Simulation summary

zinc-blende GaSb in F-43m, Ga on the Sb site (Ga<sub>Sb</sub>), in its lowest form at each charge by HSE06 hybrid DFT (remark: the spin is unsure; it may have changed its form; not checked against measurements) => change in formation energy at a hydrostatic volume change of -1.5% (charge 0) -24 meV, change in formation energy at -2% biaxial strain in the (001) plane in the most favourable orientation (charge 0) -190 meV, change in formation energy at -1% strain under uniaxial stress along [110] in the most favourable orientation (charge 0) -89 meV
amorphous-phase Ti<sub>60</sub>Al<sub>15</sub>O<sub>25</sub>, melt-quenched by DFT (PBEsol) (remark: a learned potential made the glass) => typical distance from Al to the nearest Al 2.70 Å, typical distance from Al to the nearest O 3.21 Å, typical distance from Al to the nearest Ti 2.64 Å, typical distance from O to the nearest O 2.59 Å, typical distance from O to the nearest Ti 1.99 Å, typical distance from Ti to the nearest Ti 2.70 Å
O vacancy near the amorphous SiO<sub>2</sub>/β-Ga<sub>2</sub>O<sub>3</sub>(-201) interface, 1.7 Å into the β-Ga2O3 from interface 2, at a site bonded to 3 Ga by r2SCAN meta-GGA (remark: one site in one model; shallow levels aren't counted; a nearby site is lower; a lower state of another sort isn't counted) => stable charge with the Fermi level at the VBM of β-Ga2O3 2 e, stable charge with the Fermi level at the CBM of β-Ga2O3 0.00 e
Hf<sub>0.5</sub>Zr<sub>0.5</sub>O<sub>2</sub>:(Ge,Ti) in the polar Pca2₁ phase, on 6.25% and 6.25% of cation sites respectively, stress-free, one quasi-random Hf14Zr14Ge2Ti2O64 cell, uniform polarization reversal with oxygen crossing the cation planes, through Pbcm by r²SCAN+rVV10 (remark: not checked against measurements) => switching barrier 144.4 meV per formula unit, energy of the reversed state relative to the start, with the dopants left in place 0.8 meV per formula unit, spontaneous polarization (half the charge switched along c) 80.8 μC/cm²
gas-phase conversion of SiCl(CH<sub>3</sub>)(OCH<sub>3</sub>)<sub>2</sub> to SiCl(OCH<sub>3</sub>)<sub>3</sub> via protonolysis by CH<sub>3</sub>OH with release of CH<sub>4</sub> by transition-state theory with Eckart tunneling on r²SCAN-D4//ωB97X-D3(BJ) (remark: the same calculation in ωB97M-V missed its lab check on rates) => log10 of the rate constant in cm³ molecule⁻¹ s⁻¹ (100 °C, high-pressure limit) -35.3, log10 of the rate constant in cm³ molecule⁻¹ s⁻¹ (200 °C, high-pressure limit) -31.2, log10 of the rate constant in cm³ molecule⁻¹ s⁻¹ (300 °C, high-pressure limit) -28.4, log10 of the rate constant in cm³ molecule⁻¹ s⁻¹ (400 °C, high-pressure limit) -26.4
AlSc in Pm-3m, Mn diffusion by exchange with a vacancy, on Al's site, paired with a vacancy of Al by r2SCAN meta-GGA (remark: not checked against measurements) => solute-vacancy binding energy (positive if they attract) -0.03 eV
substitutional W on the Al site at the Al<sub>3</sub>Sc(111)/Ti(0001) coincidence interface, substituting for Al 3.6 Å from the interface plane, one solute atom per 0.87 nm², matched at 1:4 surface cells, rotated by 0°, Ti strained by -1.6% and -1.6% by r2SCAN meta-GGA (remark: not checked against measurements; an idealized interface, with no sites tried inside the Ti) => segregation energy from a substitutional site in bulk Al3Sc (negative if bound) -0.02 eV
CH<sub>3</sub>CHCH<sub>2</sub> adsorbate on the CoAl(110) slab with mixed Al–Co termination and a pre-existing adlayer of 6.6 AlCl units per nm², 0.91 nm² cell by optB88-vdW//rev-vdW-DF2 (remark: the same calculation in rev-vdW-DF2 missed its lab check on clean surfaces) => adsorption energy (negative if bound) -0.37 eV, change in adsorption energy from the clean surface (positive if weaker) 0.88 eV
zinc-blende SiGe in F-43m, C on Si's site next to a vacancy of Si, an ordered alloy, charge -1, Cs symmetry, local vibrational mode: the highest of 3 by r2SCAN meta-GGA (remark: the ground state's spin is unsure; the cell may be too small) => share of the mode's kinetic energy (on the defect's C) 0.93, share of the mode's kinetic energy (on a Ge 2.11 Å from the defect's C, the higher in share of 2 such) 0.02, share of the mode's kinetic energy (on a Ge 2.11 Å from the defect's C, the lower in share of 2 such) 0.02, angle of the motion from a ⟨110⟩ direction (for the defect's C) 2 degrees
the reaction Ir(MeCp)(cod)* → Ir(cod)* + (MeCp)* on Ir(211) precovered with 7.7 CO per nm², 1.82 nm² cell, cod: 1,5-cyclooctadiene by harmonic transition-state theory on optB88-vdW//rev-vdW-DF2 (remark: the same calculation in rev-vdW-DF2 missed its lab check on clean surfaces' barriers; no saddle, and the path may rise further; may be too fast, as any rise to the separated fragments isn't counted) => log10 of the forward rate constant in s⁻¹ (200 °C) -1.4, log10 of the forward rate constant in s⁻¹ (300 °C) 0.8, log10 of the forward rate constant in s⁻¹ (400 °C) 2.3, log10 of the reaction probability per collision from the gas (300 °C, if the layer doesn't block it) -6.1
beta-Ga2O3 in C2/m, S on O's site, threefold (two octahedral Ga neighbors) O site, charge +2, S relaxed off the site, no free-carrier scattering, 1e20 defects/cm³, averaged over directions by PBEsol (partly with r²SCAN force constants) + T-matrix and Boltzmann transport (remark: the same calculation in r2SCAN missed its lab check on dopants that give free carriers; the defect's scattering is probably a little low) => lattice thermal conductivity at 300 K (with only the defect's force-constant change) 13.5 W/(m K)
interstitial hydrogen close to the interface of SiO<sub>2</sub> with the (001) face of silicon (model 3), 1.3 Å into the amorphous SiO2 from interface 1, bonded to 1 Si at charge +1, bonded to 1 Si at charge -1 by TASK (remark: one site in one model; a metastable level in HSE06; its rebonding leaves an atom further out short of a bond; the H stays a proton, with its electrons on the stack's own atoms; the same calculation in HSE06 missed its lab check) => transition level above valence band of Si (0/-1) 0.83 eV